DFT results

compound, space group, method, magnetic moment [μB per atom]
orthorhombic Ga2P2HF, Pmn21, r²SCAN+rVV10, 0.00